With ωB97M-V//ωB97X-D3(BJ), we obtain for the gas-phase ion-pair formation e⁻ + Mo(OAc)3 → Mo(OAc)2⁺ + OAc⁻ + e⁻ (remark: not checked against measurements) a thermodynamic energy threshold E_thr at 0 K of 8.34 eV.
Calculations on Ga_S in free-standing monolayer 2H-MoS2 with HSE06 hybrid DFT yield a lowest-energy charge state for a mid-gap Fermi level of 0.00 e, an upper end of the range of stable charges of 1 e and a minimum stable defect charge q_min of -1 e.
With r2SCAN on HSE06 geometries, we obtain for C on Si's site next to a vacancy of N in beta-Si3N4 (P63/m) (charge 0, spin 1/2, on the N site with 3 Si at a mean 1.73 Å, about Cs symmetry, nucleus: C with 3 N at 1.45 to 1.46 Å, part of the defect and with the most spin) (remark: in a test radical the isotropic part was over 25% off the all-electron value) an isotropic HFCC for ¹³C of 302 MHz and an axial component b of the carbon-13 hyperfine tensor (A∥ = a + 2b) of 73.5 MHz.
With B2GP-PLYP-D3(BJ)//ωB97X-D3(BJ), we obtain for electron-impact cracking of MnCl3 gas to MnCl2⁺ + Cl + 2e⁻ (remark: not checked against measurements; spin-contaminated) a thermodynamic energy threshold E_thr at 0 K of 12.45 eV.